PET-OMat-S (machine-learned potential) predicts that rhombohedral MgCo2RhSc4 [R-3m] has an elastic constant C44 of 48.26 GPa, a Poisson's ratio (Hill average) of 0.311, a longitudinal speed of sound in a polycrystal of 5.364 km/s, a transverse speed of sound in a polycrystal of 2.811 km/s and an elastic Debye temperature of 362.6 K. SevenNet-l3i5 (machine-learned potential) gives rhombohedral Hf5C4O [R-3m] an elastic constant C44 of 91.58 GPa, a Poisson's ratio (Hill average) of 0.284, a longitudinal speed of sound in a polycrystal of 5.319 km/s, a transverse speed of sound in a polycrystal of 2.922 km/s and an elastic Debye temperature of 417.4 K.